formula & symmetry & theory & remark & result \\
\hline
Mg$_{2}$GeSe$_{4}$ & No. 121 & r2SCAN+SOC & doubtful & hole effective mass (harmonic mean over directions) 0.625 mₑ \\
Rb$_{4}$SeS$_{5}$ & No. 8 & r2SCAN & - & hole effective mass (harmonic mean over directions) 2.854 mₑ \\
Y2BiSbS6 & Pm & AK13 & - & hole effective mass (harmonic mean over directions) 0.889 mₑ \\
calcium disulphide & No. 140 & r2SCAN & - & hole effective mass (harmonic mean over directions) 0.463 mₑ \\
RbKLi$_{2}$Se$_{2}$ & No. 99 & PBEsol & - & hole effective mass (harmonic mean over directions) 0.905 mₑ; polycrystalline shear modulus in the Voigt-Reuss-Hill approximation 14.78 GPa; modulus of elasticity (Hill average) 36.91 GPa; elastic stiffness constant C$_{11}$ 49.87 GPa; elastic stiffness constant C$_{12}$ 10.52 GPa \\
RbCd$_{2}$BO$_{3}$Br$_{2}$ & No. 155 & r2SCAN & - & hole effective mass (harmonic mean over directions) 2.186 mₑ \\
Sr2MgSe3 & Immm & TASK & - & hole effective mass (harmonic mean over directions) 0.555 mₑ; median of the optical transition energies 7.815 eV \\
Li$_{2}$MgZnN$_{2}$ & No. 160 & r2SCAN & - & hole effective mass (harmonic mean over directions) 0.513 mₑ \\
Rb$_{4}$HIBr$_{2}$ & No. 10 & HSE06 & doubtful & hole effective mass (harmonic mean over directions) 6.312 mₑ \\
Ga$_{2}$SSe$_{2}$ & No. 44 & HLE17 & - & hole effective mass (harmonic mean over directions) 1.446 mₑ \\
BaAu$_{2}$SiS$_{3}$Se & No. 1 & r2SCAN & - & hole effective mass (harmonic mean over directions) 0.507 mₑ \\
Ag$_{2}$CaSiTe$_{4}$ & No. 121 & r2SCAN & - & hole effective mass (harmonic mean over directions) 0.446 mₑ \\
Sc$_{2}$TaNbO$_{8}$ & No. 5 & r2SCAN & doubtful & hole effective mass (harmonic mean over directions) 2.275 mₑ \\
K$_{2}$Li$_{2}$SeTe & No. 99 & LDA & doubtful & hole effective mass (harmonic mean over directions) 0.798 mₑ \\
Mg3Zn3S2Te4 & P3m1 & r2SCAN & - & hole effective mass (harmonic mean over directions) 0.365 mₑ \\
RbLiHfF$_{6}$ & No. 149 & SCAN+rVV10 & doubtful & hole effective mass (harmonic mean over directions) 5.321 mₑ \\
Ba$_{2}$Sr$_{4}$Se$_{3}$Te$_{3}$ & No. 12 & r2SCAN+rVV10 & - & hole effective mass (harmonic mean over directions) 0.453 mₑ; alloy formation enthalpy from the R-3m parent compounds Ba$_{2}$SeTe and Sr$_{2}$SeTe 13.53 meV atom⁻¹ \\
Li$_{2}$InBiTe$_{4}$ & No. 10 & HISS+SOC & doubtful & hole effective mass (harmonic mean over directions) 0.437 mₑ \\
K$_{2}$AcScSe$_{4}$ & No. 10 & PBEsol & - & hole effective mass (harmonic mean over directions) 0.452 mₑ; polycrystalline shear modulus in the Voigt-Reuss-Hill approximation 21.98 GPa; modulus of elasticity (Hill average) 55.01 GPa; Poisson's ratio (Voigt–Reuss–Hill average) 0.252; longitudinal acoustic velocity (polycrystalline average) 3.762 km s⁻¹ \\
BaCa$_{2}$Sb$_{2}$ & No. 164 & LDA & - & hole effective mass (harmonic mean over directions) 0.510 mₑ \\
Bi2ScO4F & C2/m & r2SCAN & doubtful & hole effective mass (harmonic mean over directions) 0.984 mₑ \\
Li$_{3}$BiS$_{4}$ & No. 121 & r2SCAN+SOC & - & hole effective mass (harmonic mean over directions) 0.667 mₑ \\
Na2In3Cl5 & C2/m & r2SCAN & - & hole effective mass (harmonic mean over directions) 0.775 mₑ; maximum zone-centre phonon frequency ω$_{max}$ of the modelled cell 208.2 cm-1 \\
Ga$_{2}$Sb$_{2}$TeS$_{3}$Se$_{2}$ & No. 1 & r2SCAN & doubtful & hole effective mass (harmonic mean over directions) 0.694 mₑ \\
B$_{2}$NP & No. 31 & rSCAN & - & hole effective mass (harmonic mean over directions) 0.351 mₑ \\
Al$_{5}$PAs$_{3}$Sb & No. 160 & r2SCAN & - & hole effective mass (harmonic mean over directions) 0.294 mₑ \\
ZrSeS$_{4}$ & No. 10 & optB88-vdW & doubtful & hole effective mass (harmonic mean over directions) 0.399 mₑ \\
SbAsSe3 & C2/m & r2SCAN+D3(BJ) & doubtful & hole effective mass (harmonic mean over directions) 0.316 mₑ \\
BaCa$_{3}$Se$_{4}$ & No. 221 & PBEsol & - & hole effective mass (harmonic mean over directions) 0.399 mₑ; polycrystalline shear modulus in the Voigt-Reuss-Hill approximation 29.53 GPa; modulus of elasticity (Hill average) 73.50 GPa; maximum zone-centre phonon frequency ω$_{max}$ of the modelled cell 190.3 cm-1; alloy formation enthalpy from the Fm-3m parent compounds BaSe and CaSe 88.83 meV atom⁻¹; Poisson's ratio (Voigt–Reuss–Hill average) 0.244 \\
Ga$_{2}$Te$_{2}$Se & No. 109 & r2SCAN & - & hole effective mass (harmonic mean over directions) 0.317 mₑ; maximum zone-centre phonon frequency ω$_{max}$ of the modelled cell 275.1 cm-1 \\
Sr4SeS2Te & Pmmm & PBEsol & - & hole effective mass (harmonic mean over directions) 0.402 mₑ; polycrystalline shear modulus in the Voigt-Reuss-Hill approximation 28.94 GPa; modulus of elasticity (Hill average) 71.55 GPa; Poisson's ratio (Voigt–Reuss–Hill average) 0.236; longitudinal acoustic velocity (polycrystalline average) 4.406 km s⁻¹ \\
ScAlN2 & R3m & LDA & doubtful & hole effective mass (harmonic mean over directions) 3.778 mₑ \\